HSE predicts that Hg3SiF6 in R-3 has a computed bandgap energy of 2.93 eV.

r²SCAN, from the Fermi surface gives La2H2Se in P-3m1, #164 a directionally averaged Drude plasma energy of 2.74 eV.

r²SCAN+rVV10 predicts that In5N3 in P3m1, #156 has a V/N of 18.3 Å^3/atom.

Boltzmann transport at a constant relaxation time (r²SCAN's bands fitted to HSE06's, with spin-orbit coupling) predicts that Ca2PtH4 in I4/mmm (temperature: 600, bands: hse06) has a S (undoped, T = 600 K) of -143 μV/K.

r²SCAN+rVV10 predicts that Tl3BH4Br2 in Cmcm, #63 has a crystallographic density D_x of 6.43 g/cc, a decomposition energy (negative if stable) of 14 meV/atom and an atomisation energy per atom of 2.98 eV/atom.

DD-RSH-CAM with spin-orbit coupling gives HgAlS2 in C2/m a computed E_g^dir − E_g (DD-RSH-CAM) of 0.25 eV.

HSE gives Sc2Te3 in Immm a computed smallest valence-to-conduction band separation at the same k-point of 1.33 eV.

r²SCAN predicts that K3V3O14As2 in P31m, #157 has a ΔH_f of -2.16 eV/atom.

r²SCAN gives Ni2LaSi2 in I4/mmm, #139 a ħω_p (r²SCAN) of 4.64 eV, a r2SCAN resistivity of a square wire of width 8 nm at 300 K of 26.9 μΩ-cm, a ρ_ph(77 K) from Ziman's formula with r2SCAN of 4.40 μΩ-cm, a temperature coefficient of resistivity (TCR) due to electron-phonon scattering at 300 K, calculated with r2SCAN of 0.36 % per K, a τ_Drude (300 K, r2SCAN) of 8.6 fs and a resistivity ratio of the least conductive to the most conductive direction at the r2SCAN level of 1.72.

HSE gives ThH2I2 in P-3m1, #164 a computed bandgap energy of 3.04 eV.

HSE predicts that CuNa2BN2 in I4/mmm, #139 has a high-frequency dielectric constant of 4.09, a lowest zone-center optical phonon frequency of 144 cm⁻¹ and a max. Gamma-point phonon frequency (incl. LO/TO splitting) of 1881 cm⁻¹.

at 0 K, r²SCAN predicts that ScPbO2F in P4mm, #99 has a maximum r_ij^S of 1.20 pm/V, a clamped Pockels figure of merit n³r maximised over direction of 10.4 pm/V and a maximum clamped n³r/ε (ε along the applied field) of 1.05 pm/V.

G0W0 with spin-orbit coupling predicts that Li2CdGeO4 in Pmn21 has a computed bandgap energy of 5.00 eV.

GGA-PBE predicts that NaCuAs in P63/mmc has a ΔH_f of -0.21 eV/atom.

r²SCAN predicts that YBeBO4 in I-4 has a V/N of 9.6 Å^3/atom.

r²SCAN, from the Fermi surface gives La4As3Te in R-3m a directionally averaged Drude plasma energy of 2.87 eV.